Relaxed structures from a DFT study of P on B's site at the As core of the 30° Shockley partial in BAs (F-43m)

They can include metastable forms and reference structures, such as a clean host or a free molecule. Learned potentials proposed many of the starting structures, and made any amorphous part.

The defect in the dipole's cell (As288B287P, charge -2), relaxed in r2SCAN:
576
Lattice="18.0959 -16.6167 0.8433 17.1672 16.6167 -0.6945 0 0 13.5337" pbc="T T T"
As 10.57 7.97 -0.265
As 22.321 7.946 -0.151
B 12.539 8.649 -0.169
B 24.261 8.656 -0.215
B 14.57 3.101 -0.053
As 14.526 5.175 -0.112
As 20.4 5.181 -0.095
B 16.482 5.865 -0.092
B 22.338 5.882 -0.141
As 16.467 7.939 -0.106
B 18.423 8.627 -0.103
As 12.552 10.728 -0.149
As 18.433 10.7 -0.082
B 14.527 11.403 -0.088
B 20.388 11.389 -0.102
As 20.421 13.463 -0.052
P 7.243 0.482 0.038
As 18.509 2.414 -0.021
B 20.444 3.112 -0.048
As 14.575 13.476 -0.022
B 16.549 14.168 0
As 16.665 -0.351 0.087
B 12.729 0.327 0.095
B 18.594 0.342 0.065
B 22.655 -2.406 0.223
As 10.789 -0.38 0.152
B 10.912 -2.447 0.252
As 24.711 -5.852 0.38
B 9.028 -5.213 0.4
As 8.99 -3.145 0.39
As 26.687 -3.016 0.42
As 7.088 -5.911 0.493
B 26.684 -5.128 0.471
B 5.212 -2.479 0.596
B 28.707 -2.373 0.772
B 3.4 0.365 0.783
As 5.295 -0.401 0.862
As 34.771 -0.355 0.962
B 32.856 0.352 1.013
As 3.573 2.443 0.997
B 5.57 3.16 1.128
As 28.852 -0.294 1.152
As 5.601 5.22 1.183
B 29.115 3.186 1.292
As 29.14 5.234 1.318
B 7.596 5.872 1.326
B 25.253 5.917 1.438
As 25.241 7.966 1.443
B 9.573 8.67 1.392
As 9.626 2.361 1.508
As 27.181 2.523 1.483
As 11.565 5.168 1.501
As 23.323 5.197 1.537
As 13.519 7.946 1.54
As 21.435 2.422 1.643
B 11.595 3.083 1.575
B 23.36 3.13 1.58
As 17.471 5.174 1.609
B 13.529 5.866 1.561
B 19.417 5.866 1.597
As 19.398 7.933 1.584
B 15.484 8.631 1.581
B 21.343 8.624 1.554
As 15.497 10.708 1.605
As 21.344 10.686 1.574
B 17.461 11.396 1.62
As 25.397 -0.293 1.75
B 21.532 0.35 1.727
As 15.574 2.41 1.661
B 17.518 3.103 1.658
As 17.503 13.471 1.679
B 19.465 14.165 1.667
B 17.755 -13.476 1.84
As 13.744 -0.359 1.791
As 19.601 -0.349 1.759
B 15.675 0.338 1.762
As 15.795 -14.173 1.85
As 17.802 -11.404 1.904
B 19.766 -10.715 1.923
As 19.782 -8.64 1.949
B 15.867 -7.944 1.943
As 15.85 -5.876 1.931
B 17.797 -5.185 1.921
As 11.898 -3.133 1.939
As 17.751 -3.114 1.871
B 13.83 -2.431 1.88
B 19.696 -2.421 1.869
B 9.784 0.289 1.858
B 13.916 -10.697 1.954
As 13.92 -8.634 1.972
B 21.747 -7.95 1.995
As 21.739 -5.871 1.974
B 11.943 -5.201 1.983
B 23.701 -5.171 2.036
As 23.667 -3.092 1.965
B 25.619 -2.356 2.02
As 25.701 -8.651 2.145
B 10.023 -7.968 2.062
As 10.008 -5.913 2.064
As 27.68 -5.849 2.209
B 6.118 -5.249 2.218
B 8.047 -2.529 2.155
B 27.166 0.571 2.169
As 6.13 -3.196 2.264
B 29.666 -5.189 2.375
As 29.706 -3.11 2.448
B 31.71 -2.439 2.521
As 2.405 -0.354 2.48
B 0.475 0.349 2.53
B 6.23 0.3 2.59
As 8.071 -0.56 2.656
As 31.901 -0.353 2.689
B 30.025 0.35 2.771
As 6.531 2.38 2.812
As 30.081 2.453 2.923
B 28.169 5.927 3.028
B 8.568 3.025 3.107
B 26.208 3.288 3.134
As 8.576 5.136 3.067
As 26.209 5.292 3.126
As 10.554 7.952 3.12
B 10.554 5.853 3.156
B 22.343 5.873 3.241
As 22.323 7.935 3.232
B 12.528 8.639 3.217
B 24.268 8.623 3.168
As 12.544 10.724 3.238
As 12.625 2.394 3.307
As 24.326 2.46 3.275
B 14.574 3.101 3.33
B 20.45 3.107 3.334
As 14.527 5.174 3.271
As 20.403 5.176 3.287
B 16.482 5.865 3.291
As 16.465 7.937 3.277
B 18.42 8.625 3.28
As 18.427 10.697 3.302
B 14.52 11.401 3.299
B 20.378 11.385 3.283
As 20.407 13.458 3.339
B 18.613 0.341 3.443
B 24.361 0.369 3.388
As 18.515 2.413 3.361
As 14.564 13.477 3.368
B 16.538 14.168 3.39
As 18.71 -14.177 3.518
B 20.69 -13.479 3.546
B 16.761 -2.424 3.549
As 16.679 -0.352 3.463
As 22.477 -0.336 3.457
B 12.775 0.322 3.48
B 14.85 -13.464 3.569
As 14.882 -11.396 3.625
As 20.739 -11.404 3.618
B 16.834 -10.707 3.607
As 16.844 -8.637 3.63
B 18.799 -7.947 3.636
As 18.785 -5.876 3.623
B 14.868 -5.189 3.622
B 20.739 -5.185 3.646
As 14.823 -3.12 3.573
As 20.695 -3.113 3.587
B 10.925 -2.466 3.646
B 22.641 -2.406 3.61
As 10.855 -0.387 3.555
B 22.712 -10.706 3.698
As 11.004 -8.645 3.734
As 22.733 -8.63 3.71
B 12.946 -7.948 3.675
As 12.928 -5.886 3.664
B 24.709 -7.945 3.802
As 24.713 -5.85 3.764
B 9.051 -5.28 3.796
As 9.025 -3.241 3.793
As 26.702 -3.029 3.798
As 7.096 -5.94 3.879
B 26.689 -5.133 3.852
B 5.183 -2.472 3.999
B 27.227 0.567 3.992
B 28.734 -2.389 4.133
As 5.232 -0.378 4.199
B 3.343 0.346 4.216
As 34.75 -0.354 4.369
As 28.983 -0.316 4.411
B 32.826 0.351 4.421
As 3.547 2.43 4.395
B 5.551 3.114 4.482
B 29.134 3.194 4.64
As 5.595 5.191 4.554
As 27.213 2.515 4.712
As 29.147 5.239 4.69
B 7.582 5.856 4.709
As 25.244 7.956 4.848
B 9.566 8.663 4.777
As 9.631 2.343 4.892
As 11.561 5.16 4.882
As 23.32 5.195 4.929
B 13.527 5.861 4.942
B 25.252 5.912 4.851
As 13.516 7.94 4.923
B 21.342 8.618 4.935
As 25.524 -0.278 5.01
As 15.581 2.41 5.042
As 21.431 2.421 5.036
B 11.599 3.076 4.952
B 17.523 3.103 5.04
B 23.354 3.13 4.971
As 17.472 5.174 4.991
B 19.418 5.864 4.978
As 19.396 7.931 4.966
B 15.481 8.626 4.964
As 15.494 10.701 4.987
As 21.34 10.679 4.955
B 17.456 11.389 5.004
B 15.697 0.338 5.144
B 21.514 0.349 5.135
As 17.495 13.463 5.064
B 19.448 14.159 5.054
As 15.786 -14.173 5.24
B 17.748 -13.475 5.23
As 13.777 -0.363 5.171
As 19.592 -0.35 5.161
B 9.846 0.291 5.245
As 17.798 -11.403 5.29
B 13.92 -10.694 5.333
B 19.762 -10.712 5.311
As 19.781 -8.636 5.335
B 15.869 -7.944 5.326
As 15.851 -5.877 5.314
B 17.798 -5.186 5.305
As 11.918 -3.148 5.322
As 17.752 -3.115 5.255
As 23.68 -3.079 5.344
B 13.845 -2.437 5.262
B 19.694 -2.422 5.256
As 13.923 -8.634 5.354
B 21.745 -7.942 5.384
As 21.74 -5.864 5.361
B 11.953 -5.216 5.368
B 23.707 -5.163 5.419
B 25.645 -2.342 5.384
As 25.695 -8.661 5.527
B 10.033 -7.996 5.453
As 10.028 -5.956 5.453
B 8.058 -2.594 5.521
As 27.674 -5.852 5.595
B 6.116 -5.264 5.594
As 6.119 -3.214 5.64
B 29.656 -5.186 5.764
As 29.691 -3.101 5.843
As 8.051 -0.577 5.773
B 31.686 -2.433 5.913
As 2.362 -0.361 5.876
B 0.461 0.348 5.922
B 6.231 0.317 5.858
As 31.798 -0.34 6.102
B 29.851 0.385 6.191
As 6.53 2.379 6.175
As 30.03 2.467 6.313
As 8.574 5.131 6.447
B 28.179 5.902 6.415
B 8.572 3.021 6.486
B 26.269 3.116 6.508
As 26.244 5.198 6.505
B 10.553 5.848 6.537
As 10.553 7.946 6.501
B 24.263 8.631 6.547
B 22.338 5.875 6.625
As 22.32 7.935 6.614
B 12.527 8.634 6.598
As 12.543 10.718 6.618
B 24.51 0.382 6.738
As 12.632 2.397 6.687
As 18.512 2.412 6.746
As 24.348 2.441 6.651
B 14.58 3.103 6.711
B 20.445 3.11 6.718
As 14.528 5.175 6.653
As 20.4 5.177 6.671
B 16.484 5.864 6.674
As 16.465 7.936 6.66
B 18.419 8.623 6.663
As 18.425 10.694 6.685
B 14.518 11.396 6.678
B 20.376 11.381 6.664
As 14.563 13.471 6.745
As 20.401 13.452 6.717
As 22.557 -0.336 6.819
B 12.806 0.326 6.849
B 18.602 0.341 6.832
B 16.532 14.165 6.768
As 18.704 -14.178 6.906
B 20.679 -13.479 6.936
B 16.762 -2.425 6.935
As 10.903 -0.384 6.921
As 16.679 -0.353 6.852
B 14.825 -13.47 6.958
As 14.872 -11.399 7.011
As 20.735 -11.407 7.004
B 16.828 -10.709 6.993
As 16.842 -8.637 7.015
B 18.798 -7.947 7.022
As 18.786 -5.874 7.008
B 14.87 -5.193 7.007
B 20.742 -5.181 7.031
As 14.828 -3.124 6.96
As 20.7 -3.107 6.971
B 10.94 -2.472 7.016
B 22.654 -2.405 6.99
B 22.712 -10.726 7.076
As 11.006 -8.664 7.125
As 22.734 -8.642 7.091
B 12.946 -7.957 7.061
As 12.931 -5.894 7.051
As 24.71 -5.853 7.148
B 24.707 -7.951 7.184
B 9.059 -5.307 7.16
B 26.682 -5.129 7.238
As 9.048 -3.281 7.154
As 26.686 -3.016 7.188
As 7.096 -5.946 7.254
B 5.178 -2.48 7.36
B 28.706 -2.373 7.539
As 5.226 -0.379 7.504
B 3.33 0.337 7.582
As 34.738 -0.356 7.734
B 32.834 0.353 7.78
As 3.545 2.42 7.774
As 28.852 -0.294 7.919
B 5.555 3.091 7.867
As 5.598 5.174 7.934
B 29.115 3.185 8.062
As 29.14 5.233 8.09
B 7.582 5.848 8.092
B 25.254 5.912 8.207
As 25.243 7.959 8.212
B 9.566 8.66 8.158
As 9.646 2.35 8.269
As 27.181 2.523 8.252
B 11.608 3.085 8.332
B 23.36 3.129 8.348
As 11.565 5.164 8.263
As 23.323 5.195 8.305
B 13.529 5.864 8.325
As 13.516 7.942 8.306
B 15.481 8.628 8.347
B 21.343 8.618 8.318
As 21.343 10.678 8.335
As 15.582 2.411 8.427
As 21.435 2.422 8.412
B 17.523 3.104 8.425
As 17.472 5.174 8.375
B 19.418 5.864 8.363
As 19.397 7.93 8.35
As 15.492 10.703 8.371
B 17.453 11.39 8.386
As 17.49 13.464 8.444
B 19.441 14.157 8.431
As 8.06 -0.575 8.514
As 19.601 -0.348 8.53
As 25.396 -0.293 8.518
B 15.698 0.339 8.53
B 21.532 0.35 8.496
As 15.786 -14.174 8.619
B 17.745 -13.475 8.612
As 17.752 -3.114 8.641
B 13.846 -2.434 8.646
B 19.697 -2.42 8.638
As 13.78 -0.36 8.557
B 9.891 0.296 8.575
As 17.797 -11.403 8.674
B 13.916 -10.698 8.724
B 19.761 -10.715 8.696
As 13.921 -8.636 8.743
As 19.78 -8.64 8.72
B 15.867 -7.945 8.713
As 15.851 -5.877 8.701
As 21.737 -5.872 8.744
B 11.952 -5.213 8.749
B 17.798 -5.185 8.69
As 11.92 -3.144 8.706
As 23.666 -3.091 8.732
B 10.031 -7.989 8.836
B 21.745 -7.951 8.765
As 10.024 -5.945 8.838
B 23.699 -5.171 8.804
B 8.07 -2.585 8.836
B 25.618 -2.356 8.787
As 25.695 -8.666 8.909
B 27.165 0.571 8.939
As 27.677 -5.856 8.975
B 6.124 -5.269 8.962
As 6.128 -3.225 8.995
B 29.663 -5.193 9.142
As 29.703 -3.113 9.216
B 6.279 0.263 9.167
B 31.706 -2.441 9.291
As 2.355 -0.365 9.253
B 0.44 0.343 9.296
As 31.896 -0.355 9.461
B 30.022 0.349 9.543
As 6.552 2.331 9.547
As 30.08 2.452 9.694
As 8.579 5.127 9.827
B 28.169 5.928 9.804
B 8.579 3.013 9.867
B 26.208 3.29 9.904
As 26.208 5.294 9.898
B 10.556 5.851 9.919
As 10.554 7.95 9.885
B 24.268 8.63 9.934
As 24.326 2.46 10.044
As 14.529 5.176 10.036
B 22.344 5.876 10.009
As 16.465 7.934 10.043
As 22.323 7.938 9.998
B 12.529 8.638 9.983
B 18.417 8.621 10.045
As 12.543 10.723 10.005
B 20.369 11.373 10.043
As 12.631 2.402 10.07
As 18.515 2.414 10.13
B 14.579 3.104 10.094
B 20.45 3.109 10.102
As 20.404 5.178 10.055
B 16.483 5.864 10.057
As 18.423 10.688 10.066
B 14.52 11.399 10.067
As 20.403 13.434 10.082
As 14.565 13.475 10.137
As 16.678 -0.351 10.239
As 22.477 -0.335 10.226
B 12.787 0.33 10.222
B 18.612 0.342 10.216
B 24.36 0.37 10.157
B 16.539 14.165 10.158
As 18.7 -14.185 10.287
B 14.848 -13.465 10.34
B 20.682 -13.492 10.32
As 14.823 -3.118 10.347
B 16.76 -2.423 10.32
As 10.881 -0.376 10.281
As 14.881 -11.396 10.395
As 20.736 -11.417 10.387
B 16.832 -10.707 10.377
As 16.844 -8.637 10.4
B 12.945 -7.946 10.446
B 18.798 -7.947 10.405
As 12.928 -5.884 10.437
As 18.785 -5.875 10.392
B 14.868 -5.187 10.392
B 20.739 -5.184 10.414
As 20.694 -3.112 10.356
B 10.936 -2.457 10.392
B 22.641 -2.405 10.378
B 22.715 -10.736 10.455
As 11.003 -8.642 10.514
As 22.736 -8.648 10.473
As 24.712 -5.854 10.529
B 9.046 -5.262 10.539
As 9.029 -3.216 10.522
B 24.708 -7.95 10.564
As 7.095 -5.931 10.639
B 26.688 -5.136 10.618
As 26.701 -3.031 10.564
B 5.162 -2.51 10.684
B 27.226 0.567 10.763
B 28.734 -2.391 10.901
As 5.294 -0.464 10.85
B 3.389 0.303 10.915
As 34.749 -0.357 11.141
As 3.563 2.387 11.145
As 28.982 -0.318 11.181
B 32.827 0.349 11.196
B 5.56 3.054 11.224
As 5.608 5.165 11.315
B 29.133 3.194 11.41
As 27.213 2.516 11.482
As 29.146 5.239 11.461
B 7.593 5.861 11.469
B 9.569 8.666 11.542
As 11.571 5.173 11.647
B 25.251 5.922 11.621
As 25.239 7.971 11.619
As 8.011 -0.509 11.681
As 9.652 2.36 11.654
B 11.608 3.093 11.717
B 23.354 3.133 11.739
As 23.32 5.2 11.698
B 13.534 5.868 11.707
B 19.418 5.866 11.746
As 13.521 7.946 11.689
As 19.398 7.934 11.733
B 15.486 8.63 11.73
B 21.345 8.626 11.702
As 21.346 10.69 11.717
As 25.523 -0.278 11.778
As 15.575 2.411 11.812
As 21.431 2.423 11.804
B 17.519 3.104 11.809
As 17.471 5.175 11.758
As 15.5 10.704 11.754
B 17.462 11.391 11.769
As 17.51 13.465 11.827
B 19.472 14.156 11.811
As 13.742 -0.357 11.948
As 19.591 -0.348 11.931
B 9.881 0.287 11.938
B 15.676 0.34 11.916
B 21.513 0.35 11.903
As 15.787 -14.175 12.01
B 17.749 -13.478 11.999
As 17.749 -3.114 12.025
B 13.832 -2.429 12.032
B 19.693 -2.42 12.024
As 17.799 -11.405 12.058
B 13.919 -10.693 12.103
B 19.764 -10.714 12.077
As 13.922 -8.632 12.124
As 19.782 -8.638 12.101
B 15.868 -7.942 12.095
B 21.748 -7.948 12.146
As 15.85 -5.875 12.084
As 21.742 -5.868 12.125
B 11.942 -5.199 12.135
B 17.796 -5.184 12.074
As 11.901 -3.131 12.093
As 23.68 -3.08 12.11
B 10.022 -7.964 12.225
As 10.007 -5.909 12.227
B 23.707 -5.165 12.184
B 8.054 -2.499 12.219
B 25.644 -2.343 12.151
As 25.696 -8.659 12.288
As 27.675 -5.85 12.36
B 6.121 -5.236 12.358
As 6.123 -3.177 12.363
B 29.659 -5.185 12.531
As 29.693 -3.1 12.61
As 2.424 -0.365 12.611
B 31.69 -2.433 12.681
B 0.503 0.342 12.681
As 31.804 -0.341 12.873
B 29.855 0.384 12.962
As 6.614 2.569 12.988
As 30.032 2.465 13.081
As 8.619 5.199 13.21
B 28.176 5.912 13.18
B 8.64 3.133 13.256
B 26.269 3.119 13.274
As 26.243 5.203 13.272
B 10.581 5.888 13.305
As 24.348 2.442 13.418
B 24.511 0.382 13.504
As 12.616 2.399 13.46
As 22.558 -0.336 13.585
As 18.72 -14.183 13.668
B 14.827 -13.471 13.725
B 20.697 -13.488 13.686
As 14.817 -3.119 13.728
As 20.701 -3.108 13.736
B 16.755 -2.423 13.703
As 14.874 -11.399 13.777
As 20.743 -11.412 13.763
B 16.829 -10.71 13.759
B 22.72 -10.731 13.836
As 16.843 -8.637 13.782
B 12.942 -7.949 13.827
B 18.799 -7.947 13.787
As 12.922 -5.884 13.817
As 18.787 -5.874 13.773
B 14.864 -5.188 13.774
B 20.743 -5.182 13.795
As 10.999 -8.649 13.89
As 22.738 -8.644 13.852
B 24.71 -7.95 13.948
